Simulation summary

r²SCAN predicts that interstitial H next to interstitial H in wurtzite AlN (P63mc) (in its lowest form at each charge) (remark: the pair may not be bound; not checked against measurements) has a lowest principal value of the elastic dipole (positive if it expands the crystal) (charge +2, Fermi level at the valence band top) of 4.1 eV, a middle principal value of the elastic dipole (positive if it expands the crystal) (charge +2, Fermi level at the valence band top) of 7.2 eV and a highest principal value of the elastic dipole (positive if it expands the crystal) (charge +2, Fermi level at the valence band top) of 23.6 eV.
r²SCAN predicts that interstitial Ni in HfO2 (Pca21) (in the lowest form on its migration path) (remark: not checked against measurements) has a lowest principal value of the elastic dipole (positive if it expands the crystal) (charge 0) of 7.3 eV, a middle principal value of the elastic dipole (positive if it expands the crystal) (charge 0) of 11.5 eV and a highest principal value of the elastic dipole (positive if it expands the crystal) (charge 0) of 13.8 eV.
r²SCAN gives Bi on the Ga site in monoclinic Ga2O3 (energetically preferred configuration in each charge state) (remark: not checked against measurements) a lowest principal value of the elastic dipole (positive if it expands the crystal) (charge 0) of 17.5 eV, a middle principal value of the elastic dipole (positive if it expands the crystal) (charge 0) of 18.1 eV and a highest principal value of the elastic dipole (positive if it expands the crystal) (charge 0) of 22.6 eV.
r²SCAN gives the Au interstitial in diamond cubic Si (Fd-3m) (in the energetically most favorable arrangement on its migration route) (remark: this method missed its lab check) a lowest principal value of the elastic dipole (positive if it expands the crystal) (charge +1, Fermi level at the valence band top) of 9.3 eV, a middle principal value of the elastic dipole (positive if it expands the crystal) (charge +1, Fermi level at the valence band top) of 12.3 eV and a highest principal value of the elastic dipole (positive if it expands the crystal) (charge +1, Fermi level at the valence band top) of 12.3 eV.
r²SCAN predicts that Rh on the Si site in 3C-SiC (energetically preferred configuration in each charge state) (remark: the spin is unsure; not checked against measurements) has a lowest principal value of the elastic dipole (positive if it expands the crystal) (charge -1, Fermi level at the valence band top) of 4.9 eV, a middle principal value of the elastic dipole (positive if it expands the crystal) (charge -1, Fermi level at the valence band top) of 10.3 eV and a highest principal value of the elastic dipole (positive if it expands the crystal) (charge -1, Fermi level at the valence band top) of 10.3 eV.
r²SCAN gives Li on Ga's site next to O on N's site in wurtzite GaN (P63mc) (in its lowest form at each charge) (remark: not checked against measurements) a lowest principal value of the elastic dipole (positive if it expands the crystal) (charge -1, Fermi level at the valence band top) of -0.8 eV, a middle principal value of the elastic dipole (positive if it expands the crystal) (charge -1, Fermi level at the valence band top) of -0.2 eV and a highest principal value of the elastic dipole (positive if it expands the crystal) (charge -1, Fermi level at the valence band top) of 1.1 eV.